First-principles data

HSE06 predicts that a two-dimensional crystal of TiPt2TeSSe4 (remark: doubtful: it includes the strain energy of another functional's geometry) has a ΔE$_{mix}$ vs. isostructural 2D TiPt$_2$S$_2$Se$_4$ and 2D TiPt$_2$Te$_2$Se$_4$ of 50.24 meV/atom.